DFT results

Task: estimate the rev-vdW-DF2 result for SiH₃CH₃* dissociation into SiH₂CH₃* and H* on Si-terminated Mo₃Si(110) with 5.9 preadsorbed I atoms per nm² (cell cross-section 1.35 nm^2) (remark: this method missed its lab check on clean surfaces' barriers; the layer rearranges into a higher form than its reference, and a lower one may exist; getting through the layer probably has a higher barrier).
Answer: forward activation barrier from the adsorbed reactant 0.43 eV, E_a,rev (from separately adsorbed products) 0.23 eV and apparent activation energy relative to the gas-phase reactant 0.21 eV